First-principles data

Formula, System, Theory, Remark, Transition-state energy (relative to the separated reactants) [eV], "Shift of the transition-state energy by the inhibitor (inhibited less uninhibited surface, each at its best site) [eV]"
bare TiN(100) slab, "reaction Mo(CO)6 → Mo(CO)5* + CO* at a full inhibitor layer of pivalic acid (bound by tBuCOOH → C5H9O2* + ½ H2; 3.9 per nm²), simulation cell cross-section 1.78 nm²", r2SCAN+rVV10, "not checked against measurements; from a constrained structure, not a true saddle; the reference layer relaxed to a lower form", 5.41, 6.49